| compound | symmetry | case | functional | result | lab value |
|---|---|---|---|---|---|
| AgAlS2 | Pna21 | (010) surface, 7.9 Å film | HSE06 | computed minimum vertical band gap 3.294 eV | bulk AgAlS2 (chalcopyrite, I-42d): band gap 3.13 eV |
| Rb₄Cs₄TeSe₃ | I4mm, tetragonal | - | SevenNet-0 (machine-learned potential) | S-wave velocity of the polycrystalline material 1.194 km s⁻¹; Debye temperature (elastic) 108.1 K | - |
| Sn₂Ti₂TaSe₁₀ | P3m1, trigonal | - | HSE03 | density of states within about 0.4 eV of the Fermi energy 0.231 states/eV per atom | - |
| orthorhombic PtSi | Pnma, orthorhombic | Ag_Pt, substituted fraction x = 1/16 | MACE-MPA-0 (machine-learned potential) | substitutional energy 2.39 eV | - |